formula; case; method; remark; result
amorphous oxide with a metal composition of In:Ga:Zn = 1:1:4; "Ga atom (bonded to 5 O; 3.99 Å from the defect) at an O vacancy holding two H (charge 0; as two H on metals; the missing O was bonded to 1 Ga and 2 Zn; nearest metals Zn at 1.8 Å, Zn at 1.9 Å, Ga at 2.4 Å, Zn at 3.3 Å and Ga at 3.3 Å)"; LAK on r2SCAN geometries; "such values missed their lab check; a learned potential made the glass"; ⁷¹Ga quadrupole coupling C_Q (eQV_zz/h) -11.8 MHz
amorphous oxide with a metal composition of In:Ga:Zn = 1:3:2; "Ga atom (bonded to 4 O; 3.79 Å from the defect) at an O vacancy (charge +2; the missing O was bonded to 2 In and 1 Zn; nearest metals In at 2.2 Å, In at 2.5 Å, Zn at 2.7 Å, Ga at 3.4 Å and Ga at 3.5 Å)"; LAK on r2SCAN geometries; "such values missed their lab check; a learned potential made the glass; includes a lasting rearrangement of the glass; the sign means little, as η is near 1"; ⁷¹Ga quadrupole coupling C_Q (eQV_zz/h) -19.0 MHz
amorphous oxide with a metal composition of In:Ga:Zn = 2:2:1; Ga atom (bonded to 4 O at 1.82 to 1.89 Å), defect-free, melt-quenched sample 6; HSE06 on r2SCAN geometries; "such values missed their lab check; a learned potential made the glass"; ⁷¹Ga quadrupole coupling C_Q (eQV_zz/h) 13.1 MHz
reduced-density amorphous InGaZnO₄ (ρ = 5.53 g cm⁻³); "Ga atom (neighbours O at 1.83, 1.85 and 1.87 Å; H at 1.63 Å; nearest metal Ga at 3.10 Å; 1.63 Å from the defect) at an O vacancy holding one H (charge +1; as H on metal; the missing O was bonded to 1 Ga and 2 Zn; nearest metals Ga at 1.7 Å, Zn at 1.8 Å, Zn at 2.4 Å, Zn at 3.3 Å and Zn at 3.4 Å)"; r²SCAN; "such values missed their lab check; a learned potential made the glass"; "⁷¹Ga quadrupole coupling C_Q (eQV_zz/h) -10.3 MHz; EFG asymmetry parameter η 0.62"
amorphous indium-gallium oxide (1:1 In:Ga); Ga atom (bonded to 4 O at 1.80 to 1.89 Å), defect-free, melt-quenched sample 3; r²SCAN; "such values missed their lab check; a learned potential made the glass"; "⁷¹Ga quadrupole coupling C_Q (eQV_zz/h) -17.8 MHz; EFG asymmetry parameter η 0.69"
amorphous oxide with a metal composition of In:Ga:Zn = 2:1:2; "Ga atom (bonded to 5 O; 3.86 Å from the defect) at interstitial H (charge -1; as a hydroxyl; nearest metals Zn at 2.3 Å, In at 2.5 Å, Zn at 2.5 Å, In at 2.6 Å and Ga at 2.7 Å)"; r²SCAN; "such values missed their lab check; a learned potential made the glass; it may ionize in a larger cell; metals trap two of the electrons, and in HSE06 such forms are almost never as stable as charge +1; includes a lasting rearrangement of the glass"; "⁷¹Ga quadrupole coupling C_Q (eQV_zz/h) -20.2 MHz; EFG asymmetry parameter η 0.84"
amorphous oxide with a metal composition of In:Ga:Zn = 3:2:1; "Ga atom (bonded to 5 O; 3.74 Å from the defect) at interstitial H (charge -1; as a hydroxyl; nearest metals Zn at 2.5 Å, Ga at 2.5 Å, In at 2.7 Å, In at 2.8 Å and Ga at 3.0 Å)"; r²SCAN; "such values missed their lab check; a learned potential made the glass; metals trap two of the electrons, and in HSE06 such forms are almost never as stable as charge +1"; "⁷¹Ga quadrupole coupling C_Q (eQV_zz/h) -12.7 MHz; EFG asymmetry parameter η 0.23"
amorphous form of Ga₂O₃; "Ga atom (bonded to 5 O; to 6 O without the defect; 2.65 Å from the defect) at interstitial H (charge -1; as a hydroxyl; nearest metals Ga at 2.4 Å, Ga at 2.5 Å, Ga at 2.5 Å, Ga at 2.6 Å and Ga at 2.7 Å)"; HSE06 on r2SCAN geometries; "such values missed their lab check; a learned potential made the glass; metals trap two of the electrons, and in HSE06 such forms are almost never as stable as charge +1; includes a lasting rearrangement of the glass"; ⁷¹Ga quadrupole coupling C_Q (eQV_zz/h) 20.0 MHz
amorphous indium-gallium oxide (1:2 In:Ga); Ga atom (bonded to 5 O at 1.87 to 2.10 Å), defect-free, melt-quenched sample 1; r2SCAN with semicore states; "such values missed their lab check; a learned potential made the glass"; ⁷¹Ga quadrupole coupling C_Q (eQV_zz/h) -24.4 MHz
amorphous gallium-zinc oxide (5:1 Ga:Zn); "Ga atom (bonded to 5 O; 3.78 Å from the defect) at an O vacancy (charge 0; the missing O was bonded to 3 Ga; nearest metals Ga at 1.6 Å, Ga at 1.6 Å, Ga at 2.3 Å, Ga at 3.3 Å and Ga at 3.7 Å)"; r²SCAN; "such values missed their lab check; a learned potential made the glass"; "⁷¹Ga quadrupole coupling C_Q (eQV_zz/h) -14.1 MHz; EFG asymmetry parameter η 0.85"
amorphous oxide with a metal composition of In:Ga:Zn = 1:3:6; Ga atom (bonded to 4 O at 1.82 to 1.88 Å), defect-free, melt-quenched sample 2; r²SCAN; "such values missed their lab check; a learned potential made the glass; the sign means little, as η is near 1"; "⁷¹Ga quadrupole coupling C_Q (eQV_zz/h) -12.0 MHz; EFG asymmetry parameter η 0.96"
amorphous gallium-zinc oxide (1:2 Ga:Zn); "Ga atom (bonded to 4 O; to 5 O without the defect; 3.77 Å from the defect) at interstitial H (charge -1; as H on metal; nearest metals Zn at 1.6 Å, Zn at 1.6 Å, Zn at 2.6 Å, Zn at 2.8 Å and Zn at 3.5 Å)"; r²SCAN; "such values missed their lab check; a learned potential made the glass; usually not the lowest form at this charge; includes a lasting rearrangement of the glass"; "⁷¹Ga quadrupole coupling C_Q (eQV_zz/h) -15.1 MHz; EFG asymmetry parameter η 0.32"
amorphous indium-gallium oxide (1:5 In:Ga); Ga atom (bonded to 5 O at 1.89 to 2.10 Å), defect-free, melt-quenched sample 1; LAK on r2SCAN geometries; "such values missed their lab check; a learned potential made the glass"; ⁷¹Ga quadrupole coupling C_Q (eQV_zz/h) 11.3 MHz
amorphous In-Ga-Zn oxide (In:Ga:Zn = 1:1:2); Ga atom (bonded to 4 O at 1.82 to 1.87 Å), defect-free, quenched sample 5; r2SCAN with semicore states; "such values missed their lab check; a learned potential made the glass; the sign means little, as η is near 1"; ⁷¹Ga quadrupole coupling C_Q (eQV_zz/h) -8.3 MHz
amorphous gallium-zinc oxide (2:1 Ga:Zn); "Ga atom (bonded to 4 O; 3.14 Å from the defect) at an O vacancy (charge +2; the missing O was bonded to 3 Ga; nearest metals Ga at 2.0 Å, Ga at 2.2 Å, Ga at 2.4 Å, Zn at 3.1 Å and Ga at 3.1 Å)"; HSE06 on r2SCAN geometries; "such values missed their lab check; a learned potential made the glass"; ⁷¹Ga quadrupole coupling C_Q (eQV_zz/h) 17.8 MHz
amorphous oxide with a metal composition of In:Ga:Zn = 2:1:1; "Ga atom (bonded to 5 O; 2.51 Å from the defect) at an O vacancy holding one H (charge +1; as H on metal; the missing O was bonded to 1 In, 1 Ga and 1 Zn; nearest metals Zn at 1.7 Å, In at 2.1 Å, Ga at 2.5 Å, Ga at 3.0 Å and Zn at 3.6 Å)"; LAK on r2SCAN geometries; "such values missed their lab check; a learned potential made the glass; includes a lasting rearrangement of the glass"; ⁷¹Ga quadrupole coupling C_Q (eQV_zz/h) 11.9 MHz